DFT results

Compound & Space group & Method & Result \\
\hline
Fr2RbAgF6 & Fm-3m & DFT (r2SCAN) & Ag–F nearest-neighbor distance 2.08 Å; Rb–F nearest-neighbor distance 2.66 Å; Fr–F nearest-neighbor distance 3.36 Å \\
CuIn & P6/mmm & DFT (r2SCAN) & smallest copper–copper separation d$_{min}$ 2.66 Å; Cu–In nearest-neighbor distance 2.66 Å \\
tetragonal Ag$_2$BBaSe$_4$ & I$\bar{4}$2m, No. 121 & DFT (r2SCAN) & B–Se nearest-neighbor distance 2.06 Å; Ag–Se nearest-neighbor distance 2.67 Å; Ba–Se nearest-neighbor distance 3.32 Å \\
monoclinic Ag$_2$C$_2$O$_6$Zn & C2/m, No. 12 & DFT (r2SCAN) & C–O nearest-neighbor distance 1.26 Å; Zn–O nearest-neighbor distance 2.06 Å; Ag–O nearest-neighbor distance 2.52 Å \\
tetragonal Ag$_3$AlGa$_4$La$_2$ & P$\bar{4}$m2, No. 115 & DFT (r2SCAN) & Ag–Ga nearest-neighbor distance 2.55 Å; Ga–Al nearest-neighbor distance 2.65 Å; La–Ga nearest-neighbor distance 3.33 Å \\
triclinic C$_6$H$_5$N$_2$Cl & P$\bar{1}$, No. 2 & r²SCAN+rVV10 & H–N nearest-neighbor distance 1.07 Å; C–H nearest-neighbor distance 1.08 Å; C–N nearest-neighbor distance 1.16 Å; smallest carbon–carbon separation d$_{min}$ 1.38 Å; H–Cl nearest-neighbor distance 1.90 Å \\
tetragonal Ru$_3$Si$_2$Ta & P4/mmm, No. 123 & DFT (r2SCAN) & Ru–Si nearest-neighbor distance 2.48 Å; Ta–Ru nearest-neighbor distance 2.78 Å \\
tetragonal NbPt$_6$Ti & P4/mmm, No. 123 & DFT (r2SCAN) & smallest platinum–platinum separation d$_{min}$ 2.78 Å; Ti–Pt nearest-neighbor distance 2.78 Å; Nb–Pt nearest-neighbor distance 2.79 Å \\
tetragonal CaGaGePt$_2$ & P4/nmm, No. 129 & DFT (r2SCAN) & Pt–Ga nearest-neighbor distance 2.48 Å; Pt–Ge nearest-neighbor distance 2.51 Å; Ca–Pt nearest-neighbor distance 3.23 Å \\
BaU2S5 & P21/c & DFT (r2SCAN) & U–S nearest-neighbor distance 2.70 Å; Ba–S nearest-neighbor distance 3.11 Å \\
CaMg2Pt & Cmcm & DFT (r2SCAN) & Mg–Pt nearest-neighbor distance 2.74 Å; Ca–Pt nearest-neighbor distance 3.04 Å \\
monoclinic GePd$_3$Sn$_2$ & P2$_1$/m, No. 11 & DFT (r2SCAN) & Pd–Ge nearest-neighbor distance 2.51 Å; Pd–Sn nearest-neighbor distance 2.66 Å \\
trigonal Ca$_3$GaZn$_2$ & P$\bar{3}$m1, No. 164 & DFT (r2SCAN) & Ca–Ga nearest-neighbor distance 3.14 Å; Ca–Zn nearest-neighbor distance 3.15 Å \\
hexagonal N$_2$SbSc$_3$ & P6$_3$/mmc, No. 194 & DFT (r2SCAN) & Sc–N nearest-neighbor distance 2.20 Å; Sc–Sb nearest-neighbor distance 3.01 Å \\
monoclinic C$_4$H$_4$MnN$_8$O$_2$ & P2$_1$/c, No. 14 & r²SCAN+rVV10 & C–H nearest-neighbor distance 1.08 Å; smallest nitrogen–nitrogen separation d$_{min}$ 1.17 Å; O–N nearest-neighbor distance 1.30 Å; Mn–O nearest-neighbor distance 2.12 Å \\
cubic AlS$_4$Se$_4$Ti$_4$ & F$\bar{4}$3m, No. 216 & DFT (r2SCAN) & Ti–S nearest-neighbor distance 2.37 Å; Al–Se nearest-neighbor distance 2.39 Å \\
Cs2Te & Pnma & r²SCAN+rVV10 & Cs–Te nearest-neighbor distance 3.72 Å \\
trigonal AlMn$_8$V$_3$ & P3m1, No. 156 & DFT (r2SCAN) & smallest manganese–manganese separation d$_{min}$ 2.35 Å; V–Mn nearest-neighbor distance 2.67 Å; Mn–Al nearest-neighbor distance 2.74 Å \\
monoclinic FeGeSc$_2$Si & C2/m, No. 12 & DFT (r2SCAN) & Fe–Ge nearest-neighbor distance 2.34 Å; Fe–Si nearest-neighbor distance 2.38 Å; Sc–Ge nearest-neighbor distance 2.77 Å; Sc–Si nearest-neighbor distance 2.77 Å \\
orthorhombic Al$_3$GaY$_3$ & Imm2, No. 44 & DFT (r2SCAN) & Ga–Al nearest-neighbor distance 2.53 Å; smallest aluminum–aluminum separation d$_{min}$ 2.62 Å; Y–Al nearest-neighbor distance 3.07 Å; Y–Ga nearest-neighbor distance 3.08 Å \\
K2Os(OH)6 & P-1 & DFT (r2SCAN) & O–H nearest-neighbor distance 0.98 Å; Os–O nearest-neighbor distance 2.00 Å; K–O nearest-neighbor distance 2.67 Å \\
triclinic Cu$_4$O$_9$P$_2$ & P$\bar{1}$, No. 2 & DFT (r2SCAN) & P–O nearest-neighbor distance 1.52 Å; Cu–O nearest-neighbor distance 1.90 Å \\
triclinic Br$_8$Ce$_2$Fr & P$\bar{1}$, No. 2 & r²SCAN+U & Ce–Br nearest-neighbor distance 2.75 Å; Fr–Br nearest-neighbor distance 3.71 Å \\
orthorhombic MnPaSe$_3$ & Cmcm, No. 63 & DFT (r2SCAN) & Mn–Se nearest-neighbor distance 2.56 Å; Pa–Se nearest-neighbor distance 2.88 Å \\